Calculated properties

the reaction CH3OH* → CH3O* + H* on Mo(321) precovered with 2.4 (Cp) per nm², 1.67 nm² cell
functional: harmonic transition-state theory on RPBE//rev-vdW-DF2
remark: the layer has a lower arrangement that the search missed; any barrier to entering the layer is left out
log10 of the reactive sticking coefficient at 300 °C, neglecting site blocking by the layer: -7.6

the reaction HCOOH* → HCOO* + H* on Ru(0001) precovered with 1.9 (MeCp) per nm², 1.59 nm² cell
functional: harmonic transition-state theory on r2SCAN+rVV10//rev-vdW-DF2
remark: the same calculation in rev-vdW-DF2 missed its lab check on clean surfaces' barriers; any barrier to entering the layer is left out
log10 of the reactive sticking coefficient at 300 °C, neglecting site blocking by the layer: 0.0